First-principles data

HSE06@PBE gives B3 AlP (biaxially strained by -3% in the (110) plane, cell otherwise fixed) a calculated E_gap of 2.0 eV. Measurements on unstrained AlP (F-43m) find a band gap of 2.5 eV (0 K). GW (G0W0 from PBE) predicts that tetragonal perovskite PbTiO3 has a calculated E_gap of 3.2 eV.